First-principles data

According to PBEsol, Mg3 Mn1 Y2 [P4/mmm] has a magnetic moment of 0.54 μB/atom.
At the PBE0-1/3 level, In1 O8 Rh3 Sr2 [R3m] shows a volume of 13.9 Å³/atom.
According to r²SCAN, Mg2 Sn1 Ti1 [P4/mmm] has a density of states within about 0.2 eV of the Fermi level of 0.555 states/eV per atom, a mean Fermi velocity of 4.015 10⁵ m/s, a Drude plasma energy (mean over directions) of 3.895 eV, a Drude plasma energy (in the basal plane) of 4.075 eV, a Drude plasma energy (along c) of 3.509 eV and a resistivity times mean free path, ρλ (mean over directions) of 16.91 10⁻¹⁶ Ω m².
At the PET-OMat-S (machine-learned potential) level, Cd2SnSiP4 [I-4] (+2.4% biaxial strain in the (110) plane, other dimensions held) shows an energy relative to the unstrained cell of 12.19 meV/atom and a mean in-plane stress, positive in tension of 3.223 GPa.
According to HSE06, MgMn3SeTe3 [C2] has a theoretical band gap of 2.49 eV.
According to r²SCAN, Ir2 Nb1 Rh1 [P4/mmm] (remark: doubtful: it includes the strain energy of another functional's geometry) has a formation energy of -0.61 eV/atom.
At the PBEsol level, Cu2 Li1 S2 Se2 V1 [P2] (remark: doubtful) shows an electron effective mass of 2.59 m_e.
According to MACE-MPA-0 (machine-learned potential), Cu2 Ge1 S1 Se1 Te2 Zn1 [Cm] has a bulk modulus of 51 GPa.